DFT results

r²SCAN molecular dynamics run on pristine W(100), one impact of a neutral 25 eV He atom, incidence along the surface normal, impact parameter 1.18 Å with respect to first-layer W and 1.37 Å with respect to W at 1.5 Å depth, surface temperature 0 K, depth counted downward from the top host atom (remark: one trajectory, not a mean) finished: distance from the impinging particle to its closest neighbor after 0.4 fs of simulation time = 3.48 angstrom, distance from the impinging particle to its closest neighbor after 2.2 fs of simulation time = 2.88 angstrom, distance from the impinging particle to its closest neighbor after 4.1 fs of simulation time = 2.30 angstrom, distance from the impinging particle to its closest neighbor after 6 fs of simulation time = 1.78 angstrom, distance from the impinging particle to its closest neighbor after 8 fs of simulation time = 1.38 angstrom, distance from the impinging particle to its closest neighbor after 10.1 fs of simulation time = 1.37 angstrom
r²SCAN molecular dynamics run on graphite(0001) surface, one impact of a neutral 5 eV Ar atom, angle to normal: 45°, impact parameters: 1.47 Å and 0.92 Å (two top-layer C atoms), slab temperature: 0 K, depth origin: topmost host atom, positive downward (remark: one trajectory, not a mean) finished: distance from the impinging particle to its closest neighbor after 80.6 fs of simulation time = 2.85 angstrom, distance from the impinging particle to its closest neighbor after 98.8 fs of simulation time = 3.06 angstrom, distance from the impinging particle to its closest neighbor after 117 fs of simulation time = 3.29 angstrom, distance from the impinging particle to its closest neighbor after 135.2 fs of simulation time = 3.51 angstrom, distance from the impinging particle to its closest neighbor after 153.3 fs of simulation time = 3.79 angstrom
r²SCAN molecular dynamics run on F/Si(100)-(2×1) (two F per dimer, one on each atom), one impact of a neutral 25 eV Ar atom, incident along the normal, aimed at a point 0.1 Å from the highest atom, which is F, on a line that passes 0.11 Å from F 1.5 Å above the top and 0.60 Å from Si at the top, slab at 0 K, depths below the host's highest atom, negative above it (remark: one trajectory, not a mean) finished: distance from the impinging particle to its closest neighbor after 1.2 fs of simulation time = 3.22 angstrom, distance from the impinging particle to its closest neighbor after 7.1 fs of simulation time = 2.57 angstrom, distance from the impinging particle to its closest neighbor after 13.1 fs of simulation time = 1.94 angstrom, distance from the impinging particle to its closest neighbor after 19.9 fs of simulation time = 1.52 angstrom, distance from the impinging particle to its closest neighbor after 21.6 fs of simulation time = 1.52 angstrom, distance from the impinging particle to its closest neighbor after 47 fs of simulation time = 3.40 angstrom
r²SCAN molecular dynamics run on pristine Pt(111), one impact of a neutral 6.8 eV Xe atom, angle to normal: 45°, impact parameters: 0.70 Å and 1.57 Å (two top-layer Pt atoms), slab temperature: 0 K, depth origin: topmost host atom, positive downward (remark: one trajectory, not a mean) finished: distance from the impinging particle to its closest neighbor after 1.3 fs of simulation time = 4.46 angstrom, distance from the impinging particle to its closest neighbor after 24 fs of simulation time = 3.88 angstrom, distance from the impinging particle to its closest neighbor after 44.4 fs of simulation time = 3.41 angstrom, distance from the impinging particle to its closest neighbor after 64.9 fs of simulation time = 3.00 angstrom, distance from the impinging particle to its closest neighbor after 85.8 fs of simulation time = 2.70 angstrom, distance from the impinging particle to its closest neighbor after 108.1 fs of simulation time = 2.48 angstrom
r²SCAN molecular dynamics run on bare m-HfO2(-111) surface, one impact of a neutral 25 eV He atom, incident along the normal, aimed at a point 0.1 Å from the highest Hf atom, on a line that passes 1.69 Å from O at the top and 0.10 Å from Hf 0.9 Å below the top, slab at 0 K, depths below the host's highest atom, negative above it (remark: one trajectory, not a mean) finished: distance from the impinging particle to its closest neighbor after 13.4 fs of simulation time = 2.19 angstrom, distance from the impinging particle to its closest neighbor after 15.4 fs of simulation time = 2.65 angstrom, distance from the impinging particle to its closest neighbor after 17.3 fs of simulation time = 3.18 angstrom
r²SCAN molecular dynamics run on rearranged form of amorphous Si3N4 with NH2 and NH, one impact of a neutral 50 eV Ar atom, incident along the normal, on a line that passes 1.12 Å from N 4.2 Å below the top and 0.41 Å from Si 5.2 Å below the top, slab at 0 K, depths below the host's highest atom, negative above it (remark: one trajectory, not a mean; a learned potential made the glass) finished: distance from the impinging particle to its closest neighbor after 26.2 fs of simulation time = 1.82 angstrom, distance from the impinging particle to its closest neighbor after 31 fs of simulation time = 1.67 angstrom, distance from the impinging particle to its closest neighbor after 36.7 fs of simulation time = 1.48 angstrom, distance from the impinging particle to its closest neighbor after 59.3 fs of simulation time = 2.22 angstrom, distance from the impinging particle to its closest neighbor after 186.7 fs of simulation time = 2.20 angstrom, distance from the impinging particle to its closest neighbor after 312.6 fs of simulation time = 2.12 angstrom
r²SCAN molecular dynamics run on amorphous SiO2 with 1.4 free OH per nm², one impact of a neutral 15 eV Ar atom, incident along the normal, aimed at a point 0.1 Å from the highest Si atom, on a line that passes 1.28 Å from O at the top and 1.96 Å from H 0.1 Å above the top, slab at 0 K, depths below the host's highest atom, negative above it (remark: one trajectory, not a mean; a learned potential made the glass) finished: distance from the impinging particle to its closest neighbor after 64.3 fs of simulation time = 2.60 angstrom, distance from the impinging particle to its closest neighbor after 82.3 fs of simulation time = 3.38 angstrom, distance from the impinging particle to its closest neighbor after 100.3 fs of simulation time = 3.56 angstrom, distance from the impinging particle to its closest neighbor after 118.3 fs of simulation time = 3.67 angstrom
r²SCAN molecular dynamics run on pristine Cu(111), one impact of a neutral 25 eV Ne atom, 0° off normal, aimed 0.1 Å from the uppermost Cu, initial line of flight 0.10 Å from top Cu and 1.36 Å from Cu at depth 2.1 Å, T_sub = 0 K, depth w.r.t. the uppermost host atom (+ below, − above) (remark: the pseudopotentials make the closest collision's repulsion too low; one trajectory, not a mean) finished: distance from the impinging particle to its closest neighbor after 0.8 fs of simulation time = 3.47 angstrom, distance from the impinging particle to its closest neighbor after 5 fs of simulation time = 2.82 angstrom, distance from the impinging particle to its closest neighbor after 9.3 fs of simulation time = 2.18 angstrom, distance from the impinging particle to its closest neighbor after 13.6 fs of simulation time = 1.54 angstrom, distance from the impinging particle to its closest neighbor after 18.5 fs of simulation time = 1.13 angstrom, distance from the impinging particle to its closest neighbor after 23 fs of simulation time = 1.56 angstrom
r²SCAN molecular dynamics run on pristine Mo(110), one impact of a neutral 25 eV H atom, 0° off normal, aimed 0.1 Å from the uppermost Mo, initial line of flight 0.10 Å from top Mo and 1.47 Å from Mo at depth 2.1 Å, T_sub = 0 K, depth w.r.t. the uppermost host atom (+ below, − above) (remark: one trajectory, not a mean; leaves out the loss to the electrons, which may be larger) finished: distance from the impinging particle to its closest neighbor after 0.1 fs of simulation time = 2.81 angstrom, distance from the impinging particle to its closest neighbor after 1 fs of simulation time = 2.18 angstrom, distance from the impinging particle to its closest neighbor after 1.9 fs of simulation time = 1.55 angstrom, distance from the impinging particle to its closest neighbor after 2.8 fs of simulation time = 0.94 angstrom, distance from the impinging particle to its closest neighbor after 3.4 fs of simulation time = 0.79 angstrom, distance from the impinging particle to its closest neighbor after 4.3 fs of simulation time = 1.23 angstrom
r²SCAN molecular dynamics run on single-layer MoS2 nanosheet, one impact of a neutral 15 eV Ar atom, perpendicular impact on a slab at 0 K, lateral offsets of 1.44 and 1.89 Å from two uppermost S atoms, depth positive below the highest host atom and negative above (remark: one trajectory, not a mean) finished: distance from the impinging particle to its closest neighbor after 1.3 fs of simulation time = 3.73 angstrom, distance from the impinging particle to its closest neighbor after 8.9 fs of simulation time = 3.14 angstrom, distance from the impinging particle to its closest neighbor after 16.6 fs of simulation time = 2.59 angstrom, distance from the impinging particle to its closest neighbor after 24.8 fs of simulation time = 2.15 angstrom, distance from the impinging particle to its closest neighbor after 32.7 fs of simulation time = 2.01 angstrom, distance from the impinging particle to its closest neighbor after 38 fs of simulation time = 2.09 angstrom